Calculated properties

| Formula | Space group | Method | Result |
|---|---|---|---|
| Sn4SbAsTe2 | P2/m, no. 10 | r²SCAN+rVV10 | states at the Fermi level per eV per atom of its element (Sn 5s) 0.23; states at the Fermi level per eV per atom of its element (Sn 5p) 0.25; states at the Fermi level per eV per atom of its element (Sb 5s) 0.024; states at the Fermi level per eV per atom of its element (Sb 5p) 0.69; states at the Fermi level per eV per atom of its element (As 4s) 0.029; states at the Fermi level per eV per atom of its element (As 4p) 0.53 |
| GeH3SCl3 | Cm | r²SCAN+rVV10 | distance to the next valence band 2.31 eV |
| Fr2NaFeF6 | Fm-3m, no. 225 | r²SCAN+U | field gradient Vzz (Fr) 0.00 ×10²¹ V/m²; field gradient Vzz (Na) 0.00 ×10²¹ V/m²; field gradient Vzz (Fe) 0.00 ×10²¹ V/m²; field gradient Vzz (F) 7.30 ×10²¹ V/m²; field gradient's asymmetry (F) 0.00 |
| Y2Sc2O | P4/mmm, no. 123 | r²SCAN | mean Bader charge (Y) 0.86 e; mean Bader charge (Sc) -0.08 e; mean Bader charge (O) -1.56 e |
| UBrF2 | Cmcm, no. 63 | r²SCAN+U | volume 20 Å³ per atom |
| AcScIrO6 | P312 | r²SCAN | mean spins with what they induce (Ir) 3 μB |
| Rb3Ac2ScTe6 | C2/m, no. 12 | r²SCAN+rVV10 | energy above hull 30 meV/atom; cohesive energy 4.09 eV/atom; density 5.27 g/cm³; formation energy with spin-orbit coupling -1.630 eV/atom |
| SrInGa2 | Pnma, no. 62 | r²SCAN | states at the Fermi level per eV per atom of its element (Sr 4d) 0.30; states at the Fermi level per eV per atom of its element (In 5s) 0.030; states at the Fermi level per eV per atom of its element (In 5p) 0.21; states at the Fermi level per eV per atom of its element (Ga 4s) 0.023; states at the Fermi level per eV per atom of its element (Ga 4p) 0.32 |
| PdCu9Au2 | P4/mmm, no. 123 | r²SCAN | reflectance (450 nm) 56 %; reflectance (550 nm) 65 %; reflectance (633 nm) 71 %; reflectance (650 nm) 72 % |
| AgInGeS4 | I-4, no. 82 | r²SCAN | field gradient Vzz (Ag) 6.08 ×10²¹ V/m²; field gradient's asymmetry (Ag) 0.00; field gradient Vzz (In) 2.23 ×10²¹ V/m²; field gradient's asymmetry (In) 0.00; quadrupole coupling size (In) 41.6 MHz; highest NQR line (In) 6.93 MHz |
| 3R-LiTiS2 | R-3m, no. 166 | r²SCAN | net magnetic moment 0.0 μB per atom |
| KLiBaBr4 | P2_1/m, no. 11 | r²SCAN+rVV10 shifted to the HSE06 gap | onset of direct absorption at 1 per μm 5.70 eV; computed onset above band gap 0.37 eV; onset of direct absorption at 10 per μm 6.39 eV; direct absorption at 589 nm 0.00 per μm; efficiency of an ideal solar cell 0.5 μm thick by direct absorption 0.0 % |
| TiV5Sn2 | P-4m2 | r²SCAN | electrons per atom (filled shells, Sn 5p) 3.3; band centre from the Fermi level (filled shells, Sn 5p) -3.39 eV |
| CaYAgSe3 | P21/m | r²SCAN+rVV10 shifted to the HSE06 gap | refractive index at long wavelengths 2.62; electronic permittivity 6.85; refractive index at 589 nm 2.88; birefringence at long wavelengths 0.032; birefringence at 589 nm 0.078; onset of direct absorption at 1 per μm 2.19 eV |
| CaLa2HfAs4 | P2/m, no. 10 | r²SCAN+rVV10 | elastic constant (C44) 61.7 GPa; elastic constant (C55) 61.3 GPa; elastic constant (C66) 49.4 GPa; elastic constant (C15) -21.3 GPa; elastic constant (C25) 20.5 GPa; elastic constant (C35) -2.8 GPa |
| CaPdTe | P63mc | r²SCAN | elastic constant (C11) 127 GPa; elastic constant (C12) 90.2 GPa; elastic constant (C13) 23.7 GPa; elastic constant (C33) 63.0 GPa; elastic constant (C44) 19.7 GPa |
| CaRuCu | Imma, no. 74 | r²SCAN | volume 17 Å³ per atom |
| AuRhS2 | R-3m, no. 166 | HSE | computed least direct gap 2.34 eV; computed band gap with spin-orbit coupling 1.53 eV; computed least direct gap with spin-orbit coupling 2.31 eV |
| ordered Sr0.5Ca0.5S3 | C2, no. 5 | r²SCAN | distance to the next valence band 0.88 eV |
| Na3Sr2YbBi3 | Amm2 | r²SCAN+rVV10 | mean Bader charge (Na) 0.77 e; mean Bader charge (Sr) 1.36 e; mean Bader charge (Yb) 1.28 e; mean Bader charge (Bi) -2.10 e |
| RbKHg2Cl6 | C2/c, no. 15 | r²SCAN+rVV10 | electrons per atom (filled shells, Rb 4p) 6.0; band centre from the valence band top (filled shells, Rb 4p) -8.45 eV; electrons per atom (filled shells, K 3p) 6.0; band centre from the valence band top (filled shells, K 3p) -11.25 eV; electrons per atom (filled shells, Hg 5d) 9.9; band centre from the valence band top (filled shells, Hg 5d) -5.09 eV |
| Y2Zn3In3 | Pmmm, no. 47 | r²SCAN | electrons per atom (filled shells, In 5p) 2.4; band centre from the Fermi level (filled shells, In 5p) -2.61 eV |
| Cs2Au2Hg | C2/c, no. 15 | r²SCAN | mean Bader basin volume (Cs) 37.0 Å³; mean Bader basin volume (Au) 35.3 Å³; mean Bader basin volume (Hg) 37.8 Å³ |
| TlOsHCl6 | Cm, no. 8 | r²SCAN+rVV10 | mean Bader basin volume (Tl) 31.6 Å³; mean Bader basin volume (Os) 13.6 Å³; mean Bader basin volume (H) 2.4 Å³; mean Bader basin volume (Cl) 27.9 Å³ |